## α-cristobalite SiO2(101) surface with 4.9 single silanol groups per nm², N atom (in C9H17N2Zr; bonded to 2 C and Zr; accepting an H bond from O; one of 2 alike) of the adsorbed product of the step O-H* + ZrCp(NMe2)3 → O-Zr(C5H5)(NMe2)2* + HNMe2, at a coverage of 0.61/nm²
HSE06 ΔSCF on r2SCAN+rVV10 geometries results
remark: not checked against measurements; the product may have lower forms
core-level N 1s binding-energy shift (relative to N bonded to 2 C and Zr in gaseous ZrCp(NMe2)3, a mean over 3 such atoms): 0.71 eV